Simulation summary

r2SCAN+rVV10 gives MoO2Cl2 adsorbed on a full inhibitor layer of 3-hexyne (bound by hexyne + H* → C6H11*; 2.7 per nm²), less one molecule per cell, on amorphous WO3, OH coverage 4.1 nm⁻² (native WOx model) (simulation cell cross-section 1.46 nm²) (remark: one patch of a glass that a learned potential made) a shortest distance from the molecule's O to the surface's W of 3.22 Å, a height of the precursor's Mo above the undisturbed layer's top heavy atom of -2.2 Å and a net Bader charge of the adsorbed molecule of -0.01 e.